First-principles data

## NiAs-type PtSb(101̄0) (P6₃/mmc), Sb-terminated, with 2 Pt beneath
DFT (r2SCAN) results
workfunction: 4.6 eV

## hexagonal ErMgPd(0001) (P6̄2m), Er₃Pd-terminated, with Mg₃Pd₂ beneath
DFT (r2SCAN) results
workfunction: 3.2 eV

## cubic VWMo₂(111) (Fm3̄m), Mo-terminated, with W beneath
DFT (r2SCAN) results
workfunction: 4.0 eV

## rhombohedral Ba₃Rh₂RuO₉(0001) (R3m), terminated by a half layer of Rh, with Ba beneath
DFT (r2SCAN) results
workfunction: 4.4 eV

## Ni3In (Pm-3m), (110) surface, ending in half a plane of Ni over NiIn
DFT (r2SCAN) results
workfunction: 4.3 eV

## tetragonal NiPt₈(100) (I4/mmm), terminated by 3 Pt, with 3 Pt beneath
DFT (r2SCAN) results
workfunction: 5.4 eV

## orthorhombic MnFe₂B₄(011) (Immm), terminated by a half layer of Mn, with B beneath
DFT (r2SCAN) results
workfunction: 4.4 eV

## tetragonal YAg₂(101) (I4/mmm), Ag-terminated, with Y beneath
DFT (r2SCAN) results
workfunction: 4.1 eV

## tetragonal YNb₂Al₄(100) (I4/mmm), terminated by 2 Al, with YNb₂ beneath
DFT (r2SCAN) results
workfunction: 4.4 eV